DFT results

Mg + Pb system (two neutral atoms in free space), vs. E_cm, classical scattering on the repulsive part of V(r), lowest state found / scalar-relativistic PBE0 (remark: not checked against measurements) / σ_MT(E = 100 eV) 4.13 Å² / σ_MT(E = 300 eV) 2.51 Å² / σ_MT(E = 1000 eV) 1.28 Å² / σ_MT(E = 3000 eV) 0.636 Å²
Kr + Rh system (two neutral atoms in free space), vs. E_cm, classical scattering on the repulsive part of V(r), lowest state found / scalar-relativistic ωB97M-V (remark: not checked against measurements) / σ_MT(E = 100 eV) 4.65 Å² / σ_MT(E = 300 eV) 3.00 Å² / σ_MT(E = 1000 eV) 1.67 Å² / σ_MT(E = 3000 eV) 0.868 Å²
Se + Mo system (two neutral atoms in free space), vs. E_cm, classical scattering on the repulsive part of V(r), lowest state found / scalar-relativistic ωB97M-V (remark: not checked against measurements) / σ_MT(E = 100 eV) 4.59 Å² / σ_MT(E = 300 eV) 2.88 Å² / σ_MT(E = 1000 eV) 1.53 Å² / σ_MT(E = 3000 eV) 0.816 Å²
Ti + W system (two neutral atoms in free space), vs. E_cm, classical scattering on the repulsive part of V(r), lowest state found / scalar-relativistic MP2 (remark: not checked against measurements; less sure, as one determinant describes the pair poorly; far from CCSD(T), as second order isn't enough) / σ_MT(E = 100 eV) 3.83 Å² / σ_MT(E = 300 eV) 2.55 Å² / σ_MT(E = 1000 eV) 1.48 Å² / σ_MT(E = 3000 eV) 0.794 Å²
I + Cs system (two neutral atoms in free space), vs. E_cm, classical scattering on the repulsive part of V(r), lowest state found / scalar-relativistic PBE0 (remark: not checked against measurements) / σ_MT(E = 100 eV) 6.78 Å² / σ_MT(E = 300 eV) 4.08 Å² / σ_MT(E = 1000 eV) 2.20 Å² / σ_MT(E = 3000 eV) 1.15 Å²
C + In system (two neutral atoms in free space), vs. E_cm, classical scattering on the repulsive part of V(r), lowest state found / scalar-relativistic CCSD(T) (remark: not checked against measurements) / σ_MT(E = 100 eV) 2.69 Å² / σ_MT(E = 300 eV) 1.54 Å² / σ_MT(E = 1000 eV) 0.748 Å² / σ_MT(E = 3000 eV) 0.325 Å²
V + Co system (two neutral atoms in free space), vs. E_cm, classical scattering on the repulsive part of V(r), lowest state found / scalar-relativistic r2SCAN (remark: not checked against measurements) / σ_MT(E = 100 eV) 2.87 Å² / σ_MT(E = 300 eV) 1.81 Å² / σ_MT(E = 1000 eV) 0.999 Å² / σ_MT(E = 3000 eV) 0.520 Å²
P + Mo system (two neutral atoms in free space), vs. E_cm, classical scattering on the repulsive part of V(r), lowest state found / scalar-relativistic ωB97M-V (remark: not checked against measurements) / σ_MT(E = 100 eV) 3.79 Å² / σ_MT(E = 300 eV) 2.31 Å² / σ_MT(E = 1000 eV) 1.14 Å² / σ_MT(E = 3000 eV) 0.548 Å²
Li + C system (two neutral atoms in free space), vs. E_cm, classical scattering on the repulsive part of V(r), lowest state found / scalar-relativistic ωB97M-V (remark: not checked against measurements) / σ_MT(E = 100 eV) 0.744 Å² / σ_MT(E = 300 eV) 0.322 Å² / σ_MT(E = 1000 eV) 0.101 Å² / σ_MT(E = 3000 eV) 0.0259 Å²
H + Sc system (two neutral atoms in free space), vs. E_cm, classical scattering on the repulsive part of V(r), lowest state found / scalar-relativistic PBE0 (remark: not checked against measurements) / σ_MT(E = 100 eV) 0.809 Å² / σ_MT(E = 300 eV) 0.354 Å² / σ_MT(E = 1000 eV) 0.106 Å² / σ_MT(E = 3000 eV) 0.0281 Å²
Mn + Br system (two neutral atoms in free space), vs. E_cm, classical scattering on the repulsive part of V(r), lowest state found / scalar-relativistic CCSD(T) (remark: not checked against measurements; less sure, as one determinant describes the pair poorly) / σ_MT(E = 100 eV) 3.87 Å² / σ_MT(E = 300 eV) 2.39 Å² / σ_MT(E = 1000 eV) 1.26 Å²
F + Tc system (two neutral atoms in free space), vs. E_cm, classical scattering on the repulsive part of V(r), lowest state found / scalar-relativistic MP2 (remark: not checked against measurements) / σ_MT(E = 100 eV) 2.65 Å² / σ_MT(E = 300 eV) 1.63 Å² / σ_MT(E = 1000 eV) 0.855 Å²